When interstitial H next to interstitial H in Si2N2O in Cmc21 (charge +1, spin 1/2, about C1 symmetry, nucleus: N with 3 Si at 1.72 to 1.73 Å, 2.46 Å from the atom with the most spin) is calculated with HSE (remark: this charge is never the stable one), the net p spin on the atom (in its PAW sphere) is 0.033 electrons.
We ran HSE on a vacant aluminum site (Va<sub>Al</sub>) in w-AlN (charge -2, spin 1/2, about Cs symmetry, nucleus: N with 3 Al at 1.79 to 1.80 Å, 3.48 Å from the atom with the most spin, mean of 2 alike) and found that its net p spin on the atom (in its PAW sphere) is 0.021 electrons.
When La on Zr's site in monoclinic ZrO2 in P21/c (charge 0, spin 1/2, about C1 symmetry, nucleus: O with 1 O at 2.10 Å and 4 Zr at 2.21 to 2.47 Å, 2.1 Å from the atom with the most spin) is calculated with HSE (remark: a lower, rearranged state exists), the net p spin on the atom (in its PAW sphere) is 0.391 electrons.
When a carbon-for-oxygen substitution neighboring a nitrogen-for-oxygen substitution (C<sub>O</sub>–N<sub>O</sub>) in beta-Ga<sub>2</sub>O<sub>3</sub> in No. 12 (charge 0, spin 1/2, on the O site with 3 Ga at a mean 1.87 Å and the O site with 3 Ga at a mean 1.87 Å, about Cs symmetry, nucleus: O with 3 Ga at 1.84 to 1.96 Å, 3.11 Å from the atom with the most spin, mean of 2 alike) is calculated with HSE (remark: this charge is never the stable one), the net p spin on the atom (in its PAW sphere) is 0.025 electrons.
When a selenium-for-oxygen substitution (Se<sub>O</sub>) in α-quartz SiO<sub>2</sub> in No. 154 (charge +1, spin 1/2, about C1 symmetry, nucleus: O with 2 Si at 1.62 Å, 2.88 Å from the atom with the most spin) is calculated with HSE, the net p spin on the atom (in its PAW sphere) is 0.018 electrons.
When a carbon-for-oxygen substitution neighboring a nitrogen-for-oxygen substitution (C<sub>O</sub>–N<sub>O</sub>) in sapphire (Al<sub>2</sub>O<sub>3</sub>) (charge +1, spin 1, about C1 symmetry, nucleus: O with 4 Al at 1.84 to 2.00 Å, 2.74 Å from the atom with the most spin) is calculated with HSE (remark: the ground state is unsure), the net p spin on the atom (in its PAW sphere) is 0.026 electrons.
We ran HSE on a manganese-for-hafnium substitution (Mn<sub>Hf</sub>) in monoclinic HfO<sub>2</sub> (charge +1, spin 2, about C1 symmetry, nucleus: O with 1 Mn at 1.84 Å and 2 Hf at 2.09 to 2.15 Å, 1.84 Å from the atom with the most spin) (remark: the ground state is unsure) and found that its net p spin on the atom (in its PAW sphere) is -0.001 electrons.
We ran HSE on a titanium-for-indium substitution neighboring a vacant indium site (Ti<sub>In</sub>–Va<sub>In</sub>) in cubic In<sub>2</sub>O<sub>3</sub> (charge -1, spin 1/2, on the In site with 6 O at a mean 2.18 Å and the In site with 6 O at a mean 2.19 Å, about C1 symmetry, nucleus: O with 4 In at 2.17 to 2.25 Å, 2.72 Å from the atom with the most spin) (remark: this charge is never the stable one) and found that its net p spin on the atom (in its PAW sphere) is 0.044 electrons.
We ran HSE on a vacant gallium site neighboring a hydrogen interstitial defect (Va<sub>Ga</sub>–H<sub>i</sub>) in hexagonal GaN (charge 0, spin 1, about Cs symmetry, nucleus: N with 3 Ga at 1.93 to 1.94 Å, with the most spin, mean of 2 alike) and found that its net p spin on the atom (in its PAW sphere) is 0.530 electrons.
We ran HSE on a copper-for-zinc substitution neighboring a fluorine-for-oxygen substitution (Cu<sub>Zn</sub>–F<sub>O</sub>) in wurtzite ZnO in No. 186 (charge +1, spin 1/2, about Cs symmetry, nucleus: O with 1 Cu at 1.90 Å and 3 Zn at 1.99 to 2.00 Å, 1.9 Å from the atom with the most spin) and found that its net p spin on the atom (in its PAW sphere) is 0.083 electrons.
When a lanthanum-for-zirconium substitution (La<sub>Zr</sub>) in hafnium zirconium oxide HfZrO<sub>4</sub> in No. 7 (polar orthorhombic phase, Hf and Zr in alternate (001) planes, charge +2, spin 3/2, about C1 symmetry, nucleus: O with 2 Zr at 2.16 to 2.20 Å, 1 Hf at 2.25 Å and 1 O at 2.30 Å, with the most spin) is calculated with HSE (remark: a lower, rearranged state exists; the ground state is unsure; the defect's images may have set the spin's place), the net p spin on the atom (in its PAW sphere) is 0.523 electrons.
When interstitial Au in beta-Si3N4 in P63/m (charge 0, spin 1/2, about C3h symmetry, nucleus: N with 3 Si at 1.74 to 1.75 Å, 2.88 Å from the atom with the most spin, mean of 6 alike) is calculated with HSE, the net p spin on the atom (in its PAW sphere) is 0.016 electrons.